DFT results

P₂Se₃, sheet, uniaxial strain of +1% in the sheet plane, transverse to the shortest primitive vector by r²SCAN (remark: doubtful: the k-points may have missed a band edge, or a crossing of bands) => theoretical band gap Eg 2.04 eV